First-principles data

Task: estimate the HSE result for Tl2OsO5 (space group #176).
Answer: computed E_gap 1.40 eV

Task: estimate the HSE result for CsRbWMo2Tc3Sb3Se3 (space group #11).
Answer: computed E_gap 0.00 eV

Q: What does HSE give for WMoTe4 (space group Pm)?
A: The computed E_gap is 1.20 eV.

Task: estimate the HSE result for BiTaSeS2 (space group #28).
Answer: computed E_gap 0.00 eV

Q: What does HSE give for GaCH3Te (space group #156)?
A: The computed E_gap is 3.02 eV.

Task: estimate the HSE result for Na6Ag4Mg5Si5O20 (space group Pc).
Answer: computed E_gap 3.45 eV

Task: estimate the evGW0 result for SrMg2As2 (space group #164).
Answer: computed E_gap 2.51 eV

Q: What does HSE give for LiMgAs (space group F-43m)?
A: The computed E_gap is 1.94 eV.

Q: What does r²SCAN give for LaPt3Be2 (space group P6/mmm)?
A: The computed E_gap is 0.00 eV.

Q: What does r2SCANh give for ordered GeTe0.25Se0.75 (space group #160)?
A: The computed E_gap is 0.89 eV.

Task: estimate the r²SCAN result for PrHg3Te (space group #63) (remark: 4f levels left out).
Answer: computed E_gap 0.00 eV

Q: What does r²SCAN give for KMnS2 (space group I-42d)?
A: The computed E_gap is 0.23 eV.

Q: What does DD-r2SCANH with spin-orbit coupling give for Sr4La5In5Ta2O24 (space group P-1)?
A: The computed E_gap is 5.32 eV.

Q: What does HSE give for Cs2In2SiSe6 (space group #140)?
A: The computed E_gap is 3.22 eV.

Task: estimate the HSE result for Cs6Na3Cl2 (space group #127).
Answer: computed E_gap 0.00 eV

Task: estimate the HSE result for CdSiAs2 (space group Pca21).
Answer: computed E_gap 1.56 eV
Measurements on CdSiAs2 (chalcopyrite, I-42d) find a band gap of 1.55 eV.

Q: What does r²SCAN give for NaNpO3 (space group Pnma)?
A: The computed E_gap is 1.04 eV.

Task: estimate the HSE result for InGa2Al3As6 (space group #157).
Answer: computed E_gap 1.60 eV

Task: estimate the DD-r2SCANH with spin-orbit coupling result for V2W3O14 (space group R-3m).
Answer: computed E_gap 2.57 eV

Task: estimate the r²SCAN result for Ti16O31 (space group #44).
Answer: computed E_gap 0.00 eV

Q: What does r²SCAN give for Hf27Os26Cu (space group Pm-3m) (no spin)?
A: The computed E_gap is 0.00 eV.

Task: estimate the DD-RSH-CAM with spin-orbit coupling result for CsCuPd3Se4 (space group #156).
Answer: computed E_gap 2.07 eV

Q: What does HSE give for HgBe7Te8 (space group #1)?
A: The computed E_gap is 2.43 eV.

Q: What does HSE give for Sr23SiO24 (space group #8)?
A: The computed E_gap is 2.13 eV.

Q: What does r²SCAN give for CaPb2Sb2 (space group #166)?
A: The computed E_gap is 0.00 eV.

Task: estimate the r²SCAN result for Li11Ti5O16 (space group #2).
Answer: computed E_gap 0.30 eV

Q: What does HSE give for pyrochlore Lu2Ge2O7 (space group Fd-3m)?
A: The computed E_gap is 5.30 eV.

Q: What does HSE give for RbH2S3 (space group C2)?
A: The computed E_gap is 3.15 eV.

Task: estimate the HSE result for Pb17BiTi6O36 (space group Cm).
Answer: computed E_gap 1.16 eV

Task: estimate the HSE result for CdP2O6N2H6 (space group #147).
Answer: computed E_gap 5.93 eV

Task: estimate the HSE result for Sr3TaAs3O (space group #62).
Answer: computed E_gap 1.85 eV

Task: estimate the GW (G0W0@r2SCAN) result for LiAsN2 (space group I-42d) (start: r²SCAN).
Answer: computed E_gap 5.52 eV